Calculated properties

H2CdO2 (space group P-3m1), -0.8% biaxial strain in the (0001) plane
functional: r²SCAN0
computed E$_{g}$ (direct): 4.798 eV

C1 Si1 Ti1 (space group Cmmm)
functional: GGA-PBEsol
remark: without LO-TO splitting
highest-frequency Γ mode without LO–TO splitting: 754 cm^-1

zinc-blende ZnSe (space group F-43m), at 0.5 GPa
functional: AM05
average electron effective mass: 0.10 m_e
expt.: ZnSe (F-43m) at ambient pressure: electron mass 0.16 m_e (zone-centre band edge, estimated for 0 K)

cubic indium phosphide (space group F$\bar{4}$3m), +2% strain applied along the [111] axis
functional: GGA-PBEsol
polycrystalline longitudinal sound velocity: 4.747 km s⁻¹
transverse acoustic velocity v$_{T}$ in polycrystalline form: 2.611 km s⁻¹
Θ$_{D}$ (elastic): 294.0 K
expt.: unstrained InP (F-43m): longitudinal speed of sound 5.16 km/s, transverse speed of sound 3.1 km/s, Debye temperature 425 K (quoted as acoustic-phonon Debye temperature, approximate)

ordered AlSb$_{0.5}$P$_{0.5}$ (space group P$\bar{4}$m2)
functional: GGA-PBE
VRH shear modulus G: 36.51 GPa
Young's modulus (Voigt–Reuss–Hill average): 91.77 GPa
highest Γ-point phonon frequency of the simulation cell: 372.7 cm^-1
AlSb–AlP mixing energy (F$\bar{4}$3m endmembers as reference): 74.38 meV atom⁻¹
Poisson's ratio (Voigt–Reuss–Hill average): 0.257
polycrystalline longitudinal sound velocity: 5.714 km s⁻¹

3C-silicon carbide (space group F$\bar{4}$3m), +2% strain applied along the [110] axis
functional: PBE+D3
remark: doubtful
average electron effective mass: 0.30 m_e
expt.: unstrained SiC (zincblende, F-43m): electron mass 0.31 m_e

Ge2 Lu1 Ni2 (space group I4/mmm)
functional: GGA-PBEsol
formation energy: -0.7 eV atom⁻¹

YPS4 (space group I-4)
functional: PET-OMat-S+D3(BJ) (machine-learned potential)
wavenumber of the lowest-lying optical phonon at the Brillouin zone centre (negative if imaginary): 82.87 cm^-1

zinc-blende ZnTe, +0.5% (001) biaxial strain
functional: GGA-PBEsol
remark: doubtful
out-of-plane strain normal to (001): -0.581 %

GaBP2 (space group P3m1)
functional: GW (G0W0 from PBE)
computed E$_{g}$ (direct): 1.794 eV

K2PdC2 (space group P-3m1), +1% uniaxial strain along [0001]
functional: GGA-PBE
remark: doubtful
directional harmonic mean hole mass ⟨1/m$_{h}$*⟩⁻¹: 0.763 m_e

C2 Hf1 Ta1 (space group P4/mmm)
functional: PET-OMAD-S (machine-learned potential)
C$_{44}$: 128.0 GPa
Poisson's ratio (Voigt–Reuss–Hill average): 0.240
polycrystalline longitudinal sound velocity: 5.959 km s⁻¹
transverse acoustic velocity v$_{T}$ in polycrystalline form: 3.484 km s⁻¹
Θ$_{D}$ (elastic): 509.6 K

calcium iodide (space group Pnnm)
functional: TPSS
directional harmonic mean hole mass ⟨1/m$_{h}$*⟩⁻¹: 0.947 m_e

HfTiC2 (space group P4/mmm)
functional: GGA-PBEsol
C$_{13}$: 106.6 GPa
C$_{33}$: 545.3 GPa
C$_{44}$: 169.5 GPa
isotropically averaged Drude plasma energy: 3.499 eV
in-plane Drude plasma frequency: 3.477 eV
unscreened plasma frequency along c: 3.541 eV

zinc-blende GaP (space group F-43m), at 1.5 GPa
functional: HSE06@PBE
computed E$_{g}$ (direct): 2.963 eV
expt.: GaP (zincblende, F-43m) at ambient pressure: smallest direct gap 2.78 eV (300 K, at zone centre)

lithium zirconium nitride (space group P$\bar{3}$m1), +1.6% (0001) biaxial strain
functional: MACE-MPA-0 (machine-learned potential)
strain-induced change in total energy: 6.000 meV atom⁻¹
mean biaxial stress (tension positive): 5.645 GPa